{"compound": "orthorhombic-phase Hf0.5Zr0.5O2 with TiN(111) top and bottom electrodes and 5.6 O atoms added per nm²", "system": "Ti atom (bonded to 3 N at 2.00 to 2.09 Å, 1 F at 2.12 Å and 1 O at 2.19 Å; bonded to the added F; in the electrode's outer plane that the polarization points away from) at interstitial F (2.1 Å into the orthorhombic Hf0.5Zr0.5O2 from the electrode's outer plane that the polarization points away from) in a stack", "method": "r²SCAN", "remark": "one small model of the interface; the oxide has a head-to-head domain wall", "topological (Bader) charge of Ti in the ground state [e]": 1.76}
{"compound": "clean (001)-oriented C54 TiSi2 surface", "system": "surface Ti atom (bonded to 8 Si, and to Cl and W of the adsorbate; level with the adsorbate-free surface's top heavy atom; one of 2 alike) beside reacted WCl5 (split into Cl4W (on Si and Ti) and Cl (on Ti)), adsorption density 0.64 nm⁻²", "method": "r2SCAN on r2SCAN+rVV10 geometries", "remark": "the thin slab distorts; the surface is metastable, as it has a lower form; other products may be lower", "Q_Bader of Ti (ground state) [e]": 1.33, "final-state Bader charge of Ti, including the core-hole charge [e]": 0.95}
{"compound": "pristine TiN(100)", "system": "surface Ti atom (bonded to 5 N, and to Co of the adsorbate; level with the adsorbate-free surface's top heavy atom) beside the adsorbed product of the step CCTBA → CO* + C11H10Co2O5* (CCTBA dissociates at its Co-C bond), adsorption density 0.86 nm⁻²", "method": "r2SCAN on r2SCAN+rVV10 geometries", "remark": "the product may have lower forms", "Q_Bader of Ti (ground state) [e]": 1.86, "final-state Bader charge of Ti, including the core-hole charge [e]": 1.48}
{"compound": "rutile (TiO2)", "system": "Al_Ti-Mg_Ti associate, net charge -3 e", "method": "r²SCAN", "mean QTAIM charge q(Ti) of 2 atoms 4.4 Å from the centre of the defect [e]": 2.33}
{"compound": "bare (0001)-oriented titanium surface", "system": "surface Ti atom (bonded to 9 Ti, and to Cl and Hf of the adsorbate; 0.1 Å above the adsorbate-free surface's top heavy atom; one of 4 alike) beside reacted HfCl4 (split into Cl2Hf (on Ti) and 2 × Cl (on Ti)), adsorption density 0.84 nm⁻²", "method": "r2SCAN on r2SCAN+rVV10 geometries", "remark": "other products may be lower", "Q_Bader of Ti (ground state) [e]": 0.44, "final-state Bader charge of Ti, including the core-hole charge [e]": -0.27}
{"compound": "4H-SiC", "system": "Be_Si-Ti_Si associate, 4H polytype, charge -2, on the Si site with 4 C at 1.89 to 1.90 Å and the Si site with 4 C at 1.88 to 1.89 Å, atom: Ti with 4 C at 1.93 to 2.09 Å, part of the defect", "method": "r²SCAN", "QTAIM atomic charge of Ti in the ground state [e]": 1.76}
{"compound": "bare (111)-oriented rhodium surface", "system": "Ti atom (in Cl2Ti; bonded to 2 Cl, and to 4 Rh of the surface) of the adsorbed product of the step TiCl3* → TiCl2* + Cl* (earlier: TiCl4 dissociates at its bond to Cl), adsorption density 1.01 nm⁻²", "method": "r2SCAN on r2SCAN+rVV10 geometries", "remark": "the product may have lower forms", "Q_Bader of Ti (ground state) [e]": 1.55, "final-state Bader charge of Ti, including the core-hole charge [e]": 1.22, "screening electrons gained by the adsorbate with the core hole (Bader count, which overstates charge transfer)": 1.24}
{"compound": "Pd2Si", "space_group": "P-62m", "system": "Ti migration by the interstitial mechanism", "method": "r²SCAN", "q_Bader(Ti) at the transition state [e]": 1.46, "Ti magnetic moment at the saddle point [μ_B]": 0, "relaxation volume at the saddle point [Å³]": 28.2, "minimum Ti-Pd distance at the transition state [angstrom]": 2.35, "minimum Ti-Si distance at the transition state [angstrom]": 2.48}
{"compound": "MgO", "space_group": "Fm-3m", "system": "Ti on Mg's site next to interstitial H, charge +1, atom: Ti with 1 H at 1.56 Å and 6 O at 2.08 to 2.10 Å, part of the defect", "method": "r²SCAN", "QTAIM atomic charge of Ti in the ground state [e]": 2.06}
{"compound": "interstitial Ti in a-SiCN:H with 21 at.% H", "system": "for q = 0, averaged over cells with only the lowest-energy site of each counted", "method": "r²SCAN", "remark": "the glass is a bond-switching model; the guest binds to a flaw of the glass in some cells", "Bader partial charge of titanium [e]": 1.88, "total spin magnetic moment [μ_B]": 0.0}
{"compound": "monoclinic ZrO2", "space_group": "P21/c", "system": "C_O-Ti_Zr associate, charge -2, on the O site with 4 Zr at 2.15 to 2.27 Å, atom: Ti with 1 C at 1.90 Å and 6 O at 1.98 to 2.56 Å, part of the defect", "method": "r²SCAN", "QTAIM atomic charge of Ti in the ground state [e]": 2.10}